## orthorhombic yttrium chromite (YCrO3) (space group Pnma)
r2SCAN results
bulk modulus B0: 208 GPa
observed: bulk modulus 208.4 GPa

## orthorhombic CdC2N4H8S2Br2 (space group Pnma)
r2SCAN+rVV10 results
bulk modulus B0: 17 GPa

## tetragonal La8Hf15FeIr16 (space group P-4m2)
r2SCAN results
bulk modulus B0: 136 GPa

## monoclinic Th3Pd2Cu (space group P2_1/m)
r2SCAN results
bulk modulus B0: 94 GPa

## HfZrRh2 (space group Fm-3m)
r2SCAN results
bulk modulus B0: 181 GPa

## triclinic DyMo4Tc2Se8 (space group P-1)
r2SCAN results
bulk modulus B0: 79 GPa

## monoclinic Fe7Ti3O15 (space group Cc)
r2SCAN+U results
bulk modulus B0: 194 GPa

## monoclinic YBi3S6 (space group P2_1/m)
r2SCAN+rVV10 results
bulk modulus B0: 48 GPa

## rhombohedral Ti3Co4Ga (space group R-3m)
PBEsol results
bulk modulus B0: 188 GPa

## Ni3Cu2Al (space group P4mm)
r2SCAN results
bulk modulus B0: 187 GPa

## Y2OBr2 (space group P-3m1)
r2SCAN+rVV10 results
bulk modulus B0: 43 GPa

## tetragonal SrZnSbF (space group P4/nmm)
r2SCAN results
bulk modulus B0: 51 GPa